DFT results

Q: What does r2SCAN give for CsGa5S8 (C2/m)?
A: The calculated density is 3.746 g cm⁻³, the average nearest-neighbor distance ⟨dNN⟩ is 2.383 Å, the lattice parameter along the a axis is 18.85 Å, the cell length b is 3.559 Å, the c-axis length is 9.755 Å and the β angle of the conventional unit cell is 91.50 degrees.

Task: estimate the HSE06+D3 result for argon (#166) (external pressure of 2 GPa).
Answer: calculated density 2.150 g cm⁻³, average nearest-neighbor distance ⟨dNN⟩ 3.520 Å and minimum nearest-neighbour distance for Ar 3.520 Å
In the lab, Ar (solid, Fm-3m) at ambient pressure shows a density of 1.622 g/cm³ (solid at melting point).